First-principles data

Task: estimate the HSE06 result for Sn on Hf's site next to interstitial Cu in monoclinic HfO2 in P21/c (charge 0, spin 1/2, about C1 symmetry, nucleus: Sn with 5 O at 2.03 to 2.21 Å and 1 Cu at 2.45 Å, part of the defect and with the most spin) (remark: this charge is never the stable one).
Answer: net spin on the atom (in its Voronoi cell) 0.354 electrons, net s spin on the atom (in its PAW sphere) 0.416 electrons, net p spin on the atom (in its PAW sphere) 0.065 electrons, net d spin on the atom (in its PAW sphere) -0.001 electrons and net f spin on the atom (in its PAW sphere) 0.001 electrons